First-principles data

amorphous In-Ga-Zn oxide (In:Ga:Zn = 2:1:2), O atom (bonded to 2 In, 1 Ga and 1 Zn at 1.84 to 2.33 Å), defect-free, quenched sample 2
functional: r²SCAN with semicore states
remark: such values missed their lab check; a learned potential made the glass; the sign means little, as η is near 1
¹⁷O quadrupole coupling C_Q (eQV_zz/h): 3.58 MHz

amorphous In-Ga-Zn oxide (In:Ga:Zn = 5:1:6), O atom (bonded to 4 In; to 3 In without the defect; 2.58 Å from the defect) at an O vacancy holding one H (charge -1; as H on metal; the missing O was bonded to 2 In and 2 Zn; nearest metals Zn at 1.9 Å, In at 2.1 Å, In at 2.1 Å, Zn at 2.5 Å and In at 3.2 Å)
functional: r2SCAN
remark: such values missed their lab check; a learned potential made the glass; it may ionize in a larger cell; metals trap two of the electrons, and in HSE06 such forms are almost never as stable as charge +1
¹⁷O quadrupole coupling C_Q (eQV_zz/h): 3.01 MHz
EFG asymmetry parameter η: 0.67

amorphous-phase InGaZnO4, O atom (of a hydroxyl; neighbours Zn at 2.00 Å (which has 4 O), In at 2.17 Å (5 O); H at 0.970 Å; 0.97 Å from the defect) at interstitial H (charge +1; as a hydroxyl; nearest metals Zn at 2.4 Å, Ga at 2.5 Å, In at 2.8 Å, In at 2.9 Å and Zn at 2.9 Å)
functional: r2SCAN
remark: such values missed their lab check; a learned potential made the glass; includes a lasting rearrangement of the glass
¹⁷O quadrupole coupling C_Q (eQV_zz/h): -5.69 MHz
EFG asymmetry parameter η: 0.39

amorphous 2:2:1 indium-gallium-zinc oxide, O atom (bonded to 1 In, 1 Ga and 1 Zn; 3.74 Å from the defect) at interstitial H (charge -1; as H on metal; nearest metals Zn at 1.7 Å, Ga at 1.7 Å, Ga at 3.1 Å, Ga at 3.4 Å and Zn at 3.5 Å)
functional: HSE06 on r²SCAN geometries
remark: such values missed their lab check; a learned potential made the glass; usually not the lowest form at this charge
¹⁷O quadrupole coupling C_Q (eQV_zz/h): 6.23 MHz